Computed values

HSE06 + spin-orbit coupling run on Ba2CsNb3O10 [P4/mmm], mobile electrons finished: Seebeck coefficient at 300 K and a carrier concentration of 1e+18 cm⁻³ = -429 μV/K, Seebeck coefficient at 300 K and a carrier concentration of 1e+19 cm⁻³ = -231 μV/K, Seebeck coefficient at 300 K and a carrier concentration of 1e+20 cm⁻³ = -56 μV/K
HSE06 + spin-orbit coupling run on cubic O2Zr, free holes finished: peak thermoelectric power factor per relaxation time at 300 K = 28 ×10¹⁰ W/(m K² s), peak thermoelectric power factor per relaxation time at 600 K = 80 ×10¹⁰ W/(m K² s), peak thermoelectric power factor per relaxation time at 900 K = 130 ×10¹⁰ W/(m K² s)
r²SCAN + spin-orbit coupling run on Cu3PO4 [P-43m], holes (remark: The undoped crystal's own electrons and holes change the coefficient by 10 μV/K or more up to 10²¹ per cm³ at 300 K, up to 10²¹ at 600 K and up to 10²¹ at 900 K, and the second set's often at heavier doping and lower temperature too. Those values, of which some even have their sign reversed, hang on the overlap, and on giving electrons and holes the same relaxation time. r2SCAN can close a real gap. HSE06 gives these bands a gap of 1.15 eV) finished: peak thermoelectric power factor per relaxation time at 300 K = 3.4 ×10¹⁰ W/(m K² s), peak thermoelectric power factor per relaxation time at 600 K = 3.3 ×10¹⁰ W/(m K² s), peak thermoelectric power factor per relaxation time at 900 K = 0.47 ×10¹⁰ W/(m K² s)
HSE06 run on N6Sc5Y [C2/m] finished: ε_inf = 8.40, RI = 2.90, birefringence δ = 0.006, sub-bandgap reflectance = 0.237, electronic polarizability = 24.3 Å³ per formula unit
r²SCAN run on K2O2Zn [Ibam] finished: rms displacement u_rms of O along [100] at T = 298 K = 0.131 Å, rms displacement of O along the b axis at 298 K = 0.120 Å, rms displacement of O along c at 298 K = 0.125 Å
r²SCAN + spin-orbit coupling run on MgHgS2 [Cm] finished: Seebeck coefficient at zero doping and T = 900 K = -592 μV/K
HSE06 + spin-orbit coupling run on CdC2H3PO3·H2O [Pmn21], mobile electrons finished: Seebeck coefficient at 600 K and a carrier concentration of 1e+18 cm⁻³ = -642 μV/K, Seebeck coefficient at 600 K and a carrier concentration of 1e+19 cm⁻³ = -445 μV/K, Seebeck coefficient at 600 K and a carrier concentration of 1e+20 cm⁻³ = -260 μV/K, Seebeck coefficient at 600 K and a carrier concentration of 1e+21 cm⁻³ = -122 μV/K
r²SCAN run on Ba3In2O5Se [P4/mmm] finished: maximum polar-mode LO frequency ωLO = 721 1/cm
r²SCAN+U run on NaTiSi2O6 [P-1], at 600 K finished: grain-interior phonon thermal conductivity parallel to a at 100 nm grain size = 4.3 W/(m·K), single-grain lattice thermal conductivity κl (b axis, 100 nm grain) = 2.4 W/(m·K), phonon thermal conductivity in the c direction inside one 100 nm grain = 2.4 W/(m·K)
r²SCAN run on Ba3O5SSc2 [P4/mmm], 600 K finished: a-axis phonon thermal conductivity κph = 2.3 W/(m·K), lattice contribution to the b-axis thermal conductivity = 2.3 W/(m·K), LTC along the c-axis = 1.0 W/(m·K)
HSE06 + spin-orbit coupling run on Ba3Zr2O7 [I4/mmm], electrons finished: peak thermoelectric power factor per relaxation time at 300 K = 5.5 ×10¹⁰ W/(m K² s), peak thermoelectric power factor per relaxation time at 600 K = 15 ×10¹⁰ W/(m K² s), peak thermoelectric power factor per relaxation time at 900 K = 33 ×10¹⁰ W/(m K² s)
r²SCAN+rVV10 run on IrSbSe4 [C2/m] finished: volume = 23.9 Å³/atom